Computed values

compound; case; method; remark; result
β-Si3N4(0001) with 6.0 × 10¹⁴ NH2/cm² and 6.0 × 10¹⁴ NH/cm²; etch step (*N)2(*NH)Si(CH3) + HF(g) → (*N)2(*NH)SiF + CH4(g) (HF replacing CH3), supercell cross-section 1.50 nm²; transition-state theory on HSE06-D3(BJ)//r²SCAN+rVV10; "r2SCAN+rVV10 missed its lab check on barriers; a higher saddle may lie on the way"; "log10 of the forward rate per vacant site (s⁻¹) from the gas at a reactant partial pressure of 1 Torr and 250 °C -11.1; log10 of the forward rate per vacant site (s⁻¹) from the gas at a reactant partial pressure of 1 Torr and 600 °C -5.3; log₁₀[k(25 °C)/s⁻¹] for reaction from the adsorbed complex -23.6; log₁₀[k(250 °C)/s⁻¹] for reaction from the adsorbed complex -7.7; log₁₀[k(600 °C)/s⁻¹] for reaction from the adsorbed complex 0.8"
bare Si(100) in the buckled-dimer p(2×2) phase; reaction SiH2Cl2 → SiH2Cl* + Cl* (dissociative adsorption), slab area 1.18 nm² per cell; transition-state theory on HSE06-D3(BJ)//r²SCAN+rVV10; "r2SCAN+rVV10 missed its lab check on barriers; a barrierless path may exist"; "log10 of the gas-surface reaction rate per available site (s⁻¹) at a reactant partial pressure of 1 Torr and 400 °C 4.3; log10(k_f/s⁻¹) at 100 °C starting from the adsorbed pre-reaction complex 11.2; log10(k_f/s⁻¹) at 200 °C starting from the adsorbed pre-reaction complex 11.3; log10(k_f/s⁻¹) at 300 °C starting from the adsorbed pre-reaction complex 11.4; log10(k_f/s⁻¹) at 400 °C starting from the adsorbed pre-reaction complex 11.4"
amorphous SiO2 surface with an F coverage of 4.1 nm⁻²; "etch step (*O)SiF3 + Cl(g) → *O• + SiClF3(g) (Cl• breaking the last Si-O back bond, from the Si side; once the site has reacted with 1 HF), initial Si site coordination: 3 F at 1.56/1.56/1.57 Å + 1 O at 1.60 Å, A_cell = 1.45 nm²"; transition-state theory on RPBE//r²SCAN+rVV10; "r2SCAN+rVV10 missed its lab check on barriers; one patch of a glass that a learned potential made; one site of one small amorphous model; semilocal DFT tends to lower or remove radicals' barriers; the surface is metastable, as it has a lower form; without the halogen atom's spin-orbit coupling"; "base-10 logarithm of the forward rate per unoccupied site in s⁻¹, from the gas at 1 Torr, 25 °C -12.7; base-10 logarithm of the forward rate per unoccupied site in s⁻¹, from the gas at 1 Torr, 250 °C -5.6; base-10 logarithm of the forward rate per unoccupied site in s⁻¹, from the gas at 1 Torr, 600 °C -1.7"
slab of Ge(111) whose top-layer atoms are each capped with one H; etch step (*Ge)SiH2Cl + HCl(g) → *GeH + SiH2Cl2(g) (HCl breaking the last Si-Ge back bond), supercell cross-section 1.25 nm²; transition-state theory on RPBE//r²SCAN+rVV10; r2SCAN+rVV10 missed its lab check on barriers; "log10 of the forward rate per vacant site (s⁻¹) from the gas at a reactant partial pressure of 1 Torr and 25 °C -24.8; log10 of the forward rate per vacant site (s⁻¹) from the gas at a reactant partial pressure of 1 Torr and 250 °C -13.1; log10 of the forward rate per vacant site (s⁻¹) from the gas at a reactant partial pressure of 1 Torr and 600 °C -6.7"